Simulation summary

We ran TASK on r²SCAN+rVV10 geometries on HfS₂, P-3m1 phase, with 4.17% of Hf replaced by V (6.2 × 10^20 cm^-3) (bulk layered crystal, periodic array of neutral dopants, at the undoped r2SCAN+rVV10 lattice, no spin-orbit coupling) (remark: not checked against measurements) and found that its theoretical Ē_IB,maj − E_VBM of the lowest in-gap impurity band is 0.23 eV, its theoretical minimum energy of the lowest spin-majority impurity band in the band gap, measured from the valence band maximum is 0.17 eV, its theoretical top of the lowest majority-spin impurity band in the gap above the valence band edge is 0.29 eV, its fractional occupation of the lowest-energy majority-spin impurity band in the gap is 50 %, its V weight of the lowest majority-spin impurity band in the band gap is 72 % and its share on V's neighbours of the lowest majority-spin impurity band in the gap is 14 %.
When BAs (F-43m) with 3.12% of the As atoms replaced by O (1.1×10²¹ cm⁻³) (periodic array of neutral dopants, at the undoped r2SCAN lattice, site symmetry mm2, no spin-orbit coupling) is calculated with TASK on r²SCAN geometries (remark: not checked against measurements; another form is close in energy, and other methods may prefer it), the theoretical Ē_IB,maj − E_VBM of the lowest in-gap impurity band is 0.28 eV, the theoretical minimum energy of the lowest spin-majority impurity band in the band gap, measured from the valence band maximum is 0.10 eV, the theoretical top of the lowest majority-spin impurity band in the gap above the valence band edge is 0.43 eV, the fractional occupation of the lowest-energy majority-spin impurity band in the gap is 100 %, the O weight of the lowest majority-spin impurity band in the band gap is 5 % and the share on O's neighbours of the lowest majority-spin impurity band in the gap is 44 %.
When MgZnO2 (Pmc21) with Mo on 3.12% of the Mg sites (6.6×10²⁰ cm⁻³) (ordered alloy, periodic array of neutral dopants, at the undoped r2SCAN lattice, site symmetry 1, no spin-orbit coupling) is calculated with LAK on r²SCAN geometries (remark: not checked against measurements; another form is close in energy, and other methods may prefer it), the theoretical Ē_IB,maj − E_VBM of the lowest in-gap impurity band is 1.54 eV, the theoretical minimum energy of the lowest spin-majority impurity band in the band gap, measured from the valence band maximum is 1.43 eV, the theoretical top of the lowest majority-spin impurity band in the gap above the valence band edge is 1.66 eV, the fractional occupation of the lowest-energy majority-spin impurity band in the gap is 100 %, the Mo weight of the lowest majority-spin impurity band in the band gap is 75 % and the share on Mo's neighbours of the lowest majority-spin impurity band in the gap is 17 %.
We ran r2SCAN on AlN (P63mc) at a doping level of 1.3×10²¹ cm⁻³ (2.78% substitution of Al by C) (periodic array of neutral dopants, at the undoped r2SCAN lattice, site symmetry m, no spin-orbit coupling) (remark: not checked against measurements) and found that its theoretical Ē_IB,maj − E_VBM of the lowest in-gap impurity band is 0.87 eV, its theoretical minimum energy of the lowest spin-majority impurity band in the band gap, measured from the valence band maximum is 0.76 eV, its theoretical top of the lowest majority-spin impurity band in the gap above the valence band edge is 0.94 eV, its fractional occupation of the lowest-energy majority-spin impurity band in the gap is 100 %, its C weight of the lowest majority-spin impurity band in the band gap is 1 % and its share on C's neighbours of the lowest majority-spin impurity band in the gap is 69 %.
When ZnO (P63mc) at a doping level of 1.2×10²¹ cm⁻³ (2.78% substitution of Zn by Re) (periodic array of neutral dopants, at the undoped r2SCAN lattice, site symmetry 1, no spin-orbit coupling) is calculated with r2SCAN (remark: not checked against measurements; another form is close in energy, and other methods may prefer it), the theoretical Ē_IB,maj − E_VBM of the lowest in-gap impurity band is 0.34 eV, the theoretical minimum energy of the lowest spin-majority impurity band in the band gap, measured from the valence band maximum is 0.32 eV, the theoretical top of the lowest majority-spin impurity band in the gap above the valence band edge is 0.36 eV, the fractional occupation of the lowest-energy majority-spin impurity band in the gap is 100 %, the Re weight of the lowest majority-spin impurity band in the band gap is 64 % and the share on Re's neighbours of the lowest majority-spin impurity band in the gap is 18 %.